Calculated properties

Formula; Space group; Functional; Hole mass (at 11° from [1−1−1]) [m_e]; Hole mass (at 9° from [101]) [m_e]; Hole mass (at 20° from the normal to the ac plane) [m_e]
C17H17N3O4; P1; r2SCAN+rVV10; 1.6; 3.2; 3.7